Calculated properties

compound	system	functional	remark	result
bare β-Si₃N₄(101̄0) slab	etch step HCl(g) → Cl (on 1 Si) + H (on 1 N) (HCl splitting its H-Cl bond, starting over Si and N), lateral cell size: 1.32 nm²	r2SCAN+rVV10	charges from the smooth valence density	Bader charge of the reacting N atom at the transition state -2.30 e; Bader charge of the reacting Si atom at the transition state 2.99 e; Bader charge of the reacting Cl atom at the transition state -0.38 e; Bader charge of the reacting H atom at the transition state 0.39 e
bare (110) face of molybdenum	reaction Mo(NtBu)2(NMe2)2 → Mo(NtBu)2(NMe2)* + NMe2* (Mo(NtBu)2(NMe2)2 = bis(tert-butylimido)bis(dimethylamido)molybdenum) at a full inhibitor layer of ethanol (bound by EtOH → C2H5O* + ½ H2; 5.9 per nm²), 1.54 nm² periodic slab model	r2SCAN+rVV10	an unconfirmed saddle; its electronic state is in doubt; the inhibitors move aside, over an unknown barrier	Bader charge of the reacting N atom at the transition state -1.16 e
bare (110) face of tungsten	reaction aniline → NHPh* + H* (by N-H scission), 1.13 nm² periodic slab model	r2SCAN+rVV10	-	Bader charge of the reacting N atom at the transition state -1.19 e; Bader charge of the reacting H atom at the transition state 0.02 e
otherwise bare GaN(112̄0)	reaction H* + H* → H2(g) (recombinative desorption) at two bonded surface atoms (Ga-H and N-H), 1.14 nm² simulation cell	r2SCAN+rVV10	-	Bader charge of the reacting N atom at the transition state -1.58 e; Bader charge of the reacting Ga atom at the transition state 1.61 e
bare (100) face of TiN	reaction hexyne → C6H10* (in which its C bonds to the surface's N; hexyne = 3-hexyne), 1.16 nm² periodic slab model	r2SCAN+rVV10	-	Bader charge of the reacting N atom at the transition state -1.57 e
bare WC(0001), ending in W	reaction [C6H5N]H* + Ru(EtCp)2 → [C6H5N]Ru(EtCp)* + EtCpH (Ru(EtCp)2 = bis(ethylcyclopentadienyl)ruthenium) at a full inhibitor layer of aniline (bound by aniline → C6H6N* + ½ H2; 3.4 per nm²), 0.88 nm² periodic slab model	r2SCAN+rVV10	-	Bader charge of the reacting N atom at the transition state -1.14 e; Bader charge of the reacting H atom at the transition state 0.32 e; Bader charge of the reacting Ru atom at the transition state 0.78 e; Bader charge of the reacting C atom at the transition state -0.16 e
AlN(0001), with NH2 on three in four of the top Al atoms and NH3 on the rest	reaction N-H* + Mo(cht)(CO)3 → N-Mo(CO)3(cht·H)* (Mo(cht)(CO)3 = tricarbonyl(cycloheptatriene)molybdenum), 1.00 nm² cell	r2SCAN+rVV10	the polar slab has an unscreened field	Bader charge of the reacting N atom at the transition state -1.48 e; Bader charge of the reacting H atom at the transition state 0.25 e; Bader charge of the reacting Mo atom at the transition state 1.41 e; Bader charge of the reacting C atom at the transition state -0.11 e